Calculated properties

compound, space group, case, functional, remark, K0 [GPa], experiment
TiSn3S6Se2, "C2, No. 5", -, PET-OMat-S (machine-learned potential), -, 37, -
SnSi4, "I41/amd, No. 141", in the GeSi4 lattice, PBEsol, -, 117, -
TaNi3, "P63/mmc, No. 194", -, PBEsol, -, 247, -
MoPdNi2Ge2, "P4mm, No. 99", -, MACE-MPA-0 (machine-learned potential), -, 166, -
Hf5Cr2N3, "R-3m, No. 166", -, PET-OMat-S (machine-learned potential), -, 152, -
La3RhZn3Sn2, P-62m, -, PET-MAD-S 1.6 (machine-learned potential), -, 55, -
HfMn2Zn3, "P4/mmm, No. 123", -, PET-OMat-S (machine-learned potential), not the ground state, 96, -
Nb8Ni3Pt, C2/m, -, r²SCAN, -, 197, -
Fe5B2Ga, I4/mcm, -, SevenNet-l3i5 (machine-learned potential), -, 144, -
Mg3CuN, "Pm-3m, No. 221", -, HSE06, -, 79, -
TaW4ZrN6, "P-6m2, No. 187", -, MACE-MPA-0 (machine-learned potential), -, 349, -
Ti2WGe2, "P4/mbm, No. 127", -, r²SCAN, -, 177, -
Ti2SiWC4, P3m1, -, PBEsol, -, 201, -
InSb, R-3m, -, PBEsol, -, 56, "InSb (zincblende, F-43m): bulk modulus = 48 GPa (low-temperature limit)"
Cs2N3I, P4/mbm, on the lattice of Cs2N3Br, PBEsol, -, 24, -
Ti3SbTe6, "R-3, No. 148", -, PET-OMat-S (machine-learned potential), -, 33, -
La2Ir3CuGa4, "P-4m2, No. 115", -, PBEsol, -, 132, -
Zr3Ni4Ge4, "Immm, No. 71", -, PET-OMat-S (machine-learned potential), -, 150, -
Lu3PbC, "Pm-3m, No. 221", -, PBEsol, -, 91, -
SiSn, "P63mc, No. 186", -, PBEsol, -, 62, -
Sr2MgGeN, P21/m, -, PBEsol, -, 37, -
W2MnPtNi2, "P4mm, No. 99", -, r²SCAN, not the ground state, 239, -
Cd4Se2STe, "P1, No. 1", "ordered, space group P1, 80% unlike pairs", Stillinger-Weber (force field), -, 52, -
Cd3Zn3Se5Te, "P3m1, No. 156", -, Stillinger-Weber (force field), -, 60, -